Calculated properties

Formula; Case; Method; Remark; Result
subsurface O_i in RuAl(100) (Al termination); 5.6 O/nm² adlayer (4 per cell), weakest-bound atom placed in its most stable position at most 2.15 Å beneath the surface, all others adsorbed; rev-vdW-DF2; metastable, as a structure with another adatom moved lies lower; "greatest distance moved by a host atom under the combined influence of the cell's O atoms 0.59 angstrom; energy cost of the host-lattice distortion caused by all O atoms in the cell together 3.69 eV"
transition state for F diffusion into the stepped Mo(321) surface; 10.8 at./nm² of adsorbed F (6 per simulation cell), path linking the weakest-bound atom's most stable surface and subsurface (to 2.15 Å depth) sites, others as surface spectators; rev-vdW-DF2; -; "greatest distance moved by a host atom under the combined influence of the cell's F atoms 0.84 angstrom; energy cost of the host-lattice distortion caused by all F atoms in the cell together 3.11 eV"